Calculated properties

With r2SCAN on r2SCAN+rVV10 geometries, we obtain for Gd on the Al site at the 180° domain boundary on the (10$\bar{1}$0) plane in wurtzite AlN (zigzag-type IDB*, defect charge state 0, defect coverage of one per 185 Å² of wall) (remark: not checked against measurements) a binding energy to the wall (positive if they attract) of 0.045 eV and a size of its energy difference between the two domains of 0.000 eV.

Calculations on a dopant–vacancy pair (Al on the Hf site, O vacancy) at the head-to-tail 90° (011) domain wall in the Pca21 phase of HfO$_2$ (a twin that exchanges b and c, by the operation (a,c,b), charge +1, defect at (0.5, 0, 0.5) and (0.25, -0.25, 0.75) of the non-polar parent's cell, 3-fold O site, one defect per 74 Å² of wall) with r2SCAN on r2SCAN+rVV10 geometries (remark: not checked against measurements; the periodic cell distorts the wall's potential step; the wall slides freely from some places; uncorrected for its images' field, which can attract the wall) yield a binding energy to the wall (positive if they attract) of 0.436 eV.

With r2SCAN on r2SCAN+rVV10 geometries, we obtain for nitrogen substituted on the oxygen site at the 180° domain wall on (010) in ferroelectric Pca2_1 ZrO$_2$ (wall without tetragonal-mode reversal or polar-layer shift, one q = -1 defect per 54 Å² of wall, located at (0.25, 0.75, 0.25) in the non-polar parent cell, 3-fold O site) (remark: not checked against measurements; the wall slides freely from some places; uncorrected for its images' field, which can attract the wall) a binding energy to the wall (positive if they attract) of 0.354 eV.